Computed values

formula	case	theory	d(C–H) at the transition state for the bond being cleaved [Å]	imaginary frequency of the transition state (magnitude, rigid slab) [1/cm]	net Bader charge on the adsorbate in the activated complex [e]	ZPE(TS) − ZPE(reactant state) [eV]
(CH₃)₃CNH₂* → CH₃C(CH₂)(CH₃)NH₂* + H* on Ru(0001) at a precoverage of 1.3 COD per nm²	1.59 nm² cell, cod: 1,5-cyclooctadiene	rev-vdW-DF2	1.54	993	-0.11	-0.17